First-principles data

Sr3Fe2WO9 [C2/m], (100) surface, ending in O over O | r2SCAN+U | outward displacement of the outermost O atoms relative to the slab centre -0.14 Å
tetragonal AgBiF4 [No. 123], (100) face, terminated by half a layer of AgF2 over BiF2 | DFT-r2SCAN | outward displacement of the outermost Ag atoms relative to the slab centre -0.18 Å | outward displacement of the outermost F atoms relative to the slab centre -0.24 Å
ScCo [Pm-3m], (100) surface, ending in half a plane of Co over Sc | DFT-r2SCAN | outward displacement of the outermost Co atoms relative to the slab centre -0.35 Å
GdMoO4 [I41/amd], (110) surface, ending in 2 O over GdMo | r2SCAN+U | outward displacement of the outermost O atoms relative to the slab centre 0.11 Å
orthorhombic Rh2Sn [No. 62], (210) face, terminated by RhSn over Rh | DFT-r2SCAN | outward displacement of the outermost Sn atoms relative to the slab centre 0.08 Å | outward displacement of the outermost Rh atoms relative to the slab centre -0.19 Å
triclinic Te2O3F2 [No. 2], (1-10) face, terminated by O over O and TeF | r2SCAN+rVV10 | outward displacement of the outermost O atoms relative to the slab centre 0.00 Å
orthorhombic aluminium fluoride [No. 63], (010) face, terminated by half a layer of Al over F | DFT-r2SCAN | outward displacement of the outermost Al atoms relative to the slab centre -0.72 Å
tetragonal La2MgCu2 [No. 127], (110) face, terminated by half a layer of Mg over La | DFT-r2SCAN | outward displacement of the outermost Mg atoms relative to the slab centre -0.35 Å